At the B3LYP-D4/C-PCM level, the transition state in the aqueous oxidation of the Si-H bond of SiH(GeH3)2-H (a cluster model of SiGe) by peracetic acid (3 further explicit waters, etchant at 1 mol/L, one-step oxidation; at this point: Si-O forms, H-O forms, Si-H breaks, O-O breaks and 2 H transfers) shows a Si-H distance (bond to the leaving group) of 1.592 Å, a magnitude of the imaginary frequency of 786 cm-1, a Si-O distance (forming bond) of 2.890 Å and an angle between the forming bond and the bond to the leaving group of 11 degrees.
At the B3LYP-D4/C-PCM level, the second transition state in the aqueous oxidation of the Si-H bond of SiH(SiH3)2-H (a cluster model of silicon) by HO2⁻ (1 further explicit water, etchant at 1 mol/L, multistep oxidation; at this point: H-O forms, Si-H breaks and O-O breaks) shows a Si-H distance (bond to the leaving group) of 1.629 Å and a magnitude of the imaginary frequency of 671 cm-1.
According to ωB97X-D3(BJ), the reactant complex of the gas-phase oxidative addition WCp2 + SiH2Cl2 → WH(SiHCl2)Cp2 (triplet) has a Si-H distance (bond that the reaction breaks) of 1.47 Å, a Si-H Mayer bond order (bond that the reaction breaks) of 0.94, a W-Si distance (bond that the reaction forms) of 4.40 Å, a W-Si Mayer bond order (bond that the reaction forms) of 0.00, a W-H distance (bond that the reaction forms) of 3.44 Å and a W-H Mayer bond order (bond that the reaction forms) of 0.00.
According to ωB97X-D3(BJ), gaseous SiH2(SiMe3)⁺ (singlet, cation of: dihydrido(trimethylsilyl)silicon) has a Si-H distance (center to ligand) of 1.483 Å, a Si-Si distance of 2.379 Å, a H-Si-H angle (at the central atom) of 109 degrees, a smallest H-Si-Si angle (at the central atom) of 125 degrees and a largest H-Si-Si angle (at the central atom) of 126 degrees.
According to B3LYP-D4/C-PCM, the second transition state in the aqueous cleavage of the Si-H bond of Si(GeH3)F2-H (a cluster model of SiGe) by water (3 further explicit waters, in pure water, associative path; at this point: Si-H breaks and H transfer) has a Si-H distance (bond to the leaving group) of 1.724 Å and a magnitude of the imaginary frequency of 976 cm-1.
At the B3LYP-D4/C-PCM level, the second transition state in the aqueous cleavage of the Si-H bond of Si(SiH3)(OH)2-H (a cluster model of silicon) by OH⁻ (3 further explicit waters, etchant at 1 mol/L, associative path; at this point: Si-H breaks) shows a Si-H distance (bond to the leaving group) of 2.169 Å and a magnitude of the imaginary frequency of 232 cm-1.
According to ωB97X-D3(BJ), the reactant complex of the gas-phase oxidative addition PtCl2(CO) + SiH2Cl2 → PtH(SiHCl2)Cl2(CO) (singlet) has a Si-H distance (bond that the reaction breaks) of 1.46 Å, a Si-H Mayer bond order (bond that the reaction breaks) of 0.95, a Pt-Si distance (bond that the reaction forms) of 3.62 Å, a Pt-Si Mayer bond order (bond that the reaction forms) of 0.00, a Pt-H distance (bond that the reaction forms) of 3.93 Å and a Pt-H Mayer bond order (bond that the reaction forms) of 0.00.
At the B3LYP-D4/C-PCM level, the first transition state in the aqueous cleavage of the Si-H bond of Si(SiH3)2(OH)-H (a cluster model of silicon) by OH⁻ (3 further explicit waters, etchant at 1 mol/L, associative path; at this point: Si-O forms) shows a Si-H distance (bond to the leaving group) of 1.518 Å, a magnitude of the imaginary frequency of 118 cm-1, a Si-O distance (forming bond) of 2.356 Å and an angle between the forming bond and the bond to the leaving group of 176 degrees.
At the B3LYP-D4/C-PCM level, the first intermediate in the aqueous cleavage of the Si-H bond of Si(GeH3)2(OH)-H (a cluster model of SiGe) by F⁻ (3 further explicit waters, etchant at 1 mol/L, associative path; at this point: adduct) shows a Si-H distance (bond to the leaving group) of 1.492 Å, a Si-F distance (new bond) of 1.799 Å and an angle between the new bond and the bond to the leaving group of 89 degrees.
At the ωB97X-D3(BJ) level, gaseous SiHClBr⁻ (singlet, anion of: bromochlorosilyl radical) shows a Si-H distance of 1.526 Å, a Si-Cl distance of 2.203 Å, a Si-Br distance of 2.393 Å, a Br-Si-Cl angle of 99 degrees, a Br-Si-H angle of 92 degrees and a Cl-Si-H angle of 93 degrees.
According to B3LYP-D4/C-PCM, the first transition state in the aqueous cleavage of the Si-H bond of Si(SiH3)(CH3)(OH)-H (a cluster model of silicon with carbon) by water (3 further explicit waters, in pure water, associative path; at this point: Si-O forms and H transfer) has a Si-H distance (bond to the leaving group) of 1.559 Å, a magnitude of the imaginary frequency of 544 cm-1, a Si-O distance (forming bond) of 1.785 Å and an angle between the forming bond and the bond to the leaving group of 85 degrees.
At the B3LYP-D4/C-PCM level, the first transition state in the aqueous oxidation of the Si-H bond of Si(OSiH3)(SiH3)2-H (a cluster model of silicon's native oxide) by H2O2 (3 further explicit waters, etchant at 1 mol/L, multistep oxidation; at this point: Si-O forms and 2 H transfers) shows a Si-H distance (bond to the leaving group) of 1.493 Å, a magnitude of the imaginary frequency of 528 cm-1, a Si-O distance (forming bond) of 1.926 Å and an angle between the forming bond and the bond to the leaving group of 86 degrees.
According to B3LYP-D4/C-PCM, the third intermediate in the aqueous cleavage of the Si-H bond of Si(GeH3)F2-H (a cluster model of SiGe) by F⁻ (3 further explicit waters, etchant at 1 mol/L, associative path; at this point: adduct) has a Si-H distance (bond to the leaving group) of 1.497 Å, a Si-O distance (new bond) of 2.063 Å and an angle between the new bond and the bond to the leaving group of 85 degrees.
According to ωB97X-D3(BJ), the gas-phase ligand exchange SiCl(CH3)3 + Si2H6 → SiH(CH3)3 + SiH3SiH2Cl has a Si-H distance (new bond in the first product) of 1.49 Å, a Si-H Mayer bond order (new bond in the first product) of 0.94, a Hirshfeld charge on the Si in the first product of 0.36 e, a Si-Cl distance (new bond in the second product) of 2.06 Å, a Si-Cl Mayer bond order (new bond in the second product) of 1.11 and a Hirshfeld charge on the Si at the reaction site in the second product of 0.25 e.
According to B3LYP-D4/C-PCM, the intermediate in the aqueous oxidation of the Si-H bond of Si(OSiH3)3-H (a cluster model of silicon's native oxide) by H2O2 with H3O⁺ (3 further explicit waters, etchant at 1 mol/L, its parts already together, multistep oxidation; at this point: adduct) has a Si-H distance (bond to the leaving group) of 1.469 Å.
At the ωB97X-D3(BJ) level, gaseous SiH2(NCO) (name: dihydrido(isocyanato)silicon) shows a Si-H distance (center to ligand) of 1.484 Å, a Si-N distance of 1.714 Å, a H-Si-H angle of 111 degrees and a H-Si-N angle of 108 degrees.
According to B3LYP-D4/C-PCM, the intermediate in the aqueous cleavage of the Si-H bond of SiH(SiH3)2-H (a cluster model of silicon) by HF2⁻ (no further explicit waters, etchant at 1 mol/L, associative path; at this point: adduct) has a Si-H distance (bond to the leaving group) of 1.677 Å, a Si-F distance (new bond) of 1.762 Å and an angle between the new bond and the bond to the leaving group of 179 degrees.
According to B3LYP-D4/C-PCM, the second intermediate in the aqueous cleavage of the Si-H bond of Si(SiH3)(PH2)(OH)-H (a cluster model of silicon with phosphorus) by OH⁻ (3 further explicit waters, etchant at 1 mol/L, associative path; at this point: with the bond broken and a new group on the center) has a Si-H distance (bond to the leaving group) of 3.457 Å.
At the B3LYP-D4/C-PCM level, the second transition state in the aqueous oxidation of the Si-H bond of Si(GeH3)F2-H (a cluster model of SiGe) by HO2⁻ (3 further explicit waters, etchant at 1 mol/L, multistep oxidation; at this point: H-O forms, Si-H breaks, O-O breaks and H transfer) shows a Si-H distance (bond to the leaving group) of 1.606 Å and a magnitude of the imaginary frequency of 680 cm-1.
According to PBE0-D3(BJ), gaseous SiH3(GeH3) has a Si-H distance (centre to ligand) of 1.486 Å, a Si-Ge distance (centre to ligand) of 2.370 Å, an intrinsic atomic orbital charge on the central Si of 0.33 e and a Bader charge on the central Si of 2.16 e.
At the B3LYP-D4/C-PCM level, the second transition state in the aqueous cleavage of the Si-H bond of Si(AsH2)(SiH3)(OH)-H (a cluster model of silicon with arsenic) by water (3 further explicit waters, in pure water, associative path; at this point: Si-H breaks and H transfer) shows a Si-H distance (bond to the leaving group) of 1.778 Å and a magnitude of the imaginary frequency of 950 cm-1.
At the ωB97X-D3(BJ) level, gaseous SiH2(NsBu2) (name: (di-sec-butylamido)dihydridosilicon) shows a Si-H distance (center to ligand) of 1.495 Å, a Si-N distance of 1.722 Å, a H-Si-H angle of 110 degrees, a smallest H-Si-N angle of 107 degrees and a largest H-Si-N angle of 109 degrees.
According to PBE0-D3(BJ), gaseous SiH2(AsH3) (remark: a species has a lower, rearranged form) has a Si-H distance (centre to ligand) of 1.526 Å, a Si-As distance (centre to ligand) of 2.419 Å, an intrinsic atomic orbital charge on the central Si of -0.12 e and a Bader charge on the central Si of 1.29 e.
According to B3LYP-D4/C-PCM, the second intermediate in the aqueous cleavage of the Si-H bond of SiH-H on an edge of a ten-atom cage cut from silicon and capped with H, as on a (100) face (a cluster model of silicon) by OH⁻ (3 further explicit waters, etchant at 1 mol/L, associative path; at this point: with the bond broken and a new group on the center) has a Si-H distance (bond to the leaving group) of 3.399 Å, a Si-O distance (new bond) of 1.658 Å and an angle between the new bond and the bond to the leaving group of 38 degrees.